## Cu10 Mn2 S13 Sb4 [I-42m]
r²SCAN results
ΔHf: -0.38 eV/atom

## AsO2 [Pc]
r2SCAN+rVV10 results
ΔHf: -1.23 eV/atom
lab value: As2O4 (phase not stated): formation enthalpy -734.3 kJ/mol (298 K)